r2SCAN+rVV10 predicts that a film of bct In(101) on hexagonal Tc(10-11), lattice match 3 has a W_sep of 2.88 J/m², a shortest nearest-neighbor distance across the interface of 2.78 Å and a contact potential difference Φ(In) − Φ(Tc) of -0.897 eV. HSE06 with spin–orbit coupling gives the junction between In0.5Ga0.5As and In0.9375Ga0.0625P, pseudomorphic on In0.9375Ga0.0625P(001) a barrier height for electrons going from In0.5Ga0.5As to In0.9375Ga0.0625P of 0.283 eV, a barrier height for holes going from In0.5Ga0.5As to In0.9375Ga0.0625P of 0.442 eV, a theoretical Eg(In0.5Ga0.5As) of 0.687 eV and a theoretical Eg(In0.9375Ga0.0625P) of 1.41 eV. r2SCAN+rVV10 gives Fm-3m Mg2Ge(110) on P-4m2 CdZnTe2(100) [zincblende (110)] a W_sep of 1.24 J/m², a shortest nearest-neighbor distance across the interface of 2.63 Å and an interfacial dipole of -0.321 eV. r2SCAN+rVV10 gives Pnma NdRhO3(100) on P63mc BeO(10-10) a W_sep of 1.47 J/m², a shortest nearest-neighbor distance across the interface of 1.56 Å and an interfacial dipole of -0.667 eV. r2SCAN+rVV10 gives a film of tetragonal ScVO4(100) on rhombohedral RbErO2(0001) a W_sep of 0.505 J/m², a shortest nearest-neighbor distance across the interface of 2.98 Å and an interfacial dipole of 3.49 eV. DFT-r2SCAN predicts that hcp Y [P63/mmc] has a formation energy from the elements of 0.00 eV/atom. r2SCAN+rVV10 predicts that monolayer MoSSe (S side down) on Ti(0001) (remark: the sheet didn't stay whole) has a work of adhesion W_adh for rigid separation of 2.92 J/m², an equilibrium interlayer distance deq of 1.87 Å, a WF of the contact of 4.66 eV and a change in vacuum level upon adsorption of the 2D material of -0.384 eV. r2SCAN+rVV10 with HSE06 band edges predicts that the cubic CuI(110)/hexagonal MoSe2(0001) heterojunction has a barrier height for holes going from CuI to MoSe2 of -0.159 eV and a barrier height for electrons going from MoSe2 to CuI of 0.995 eV.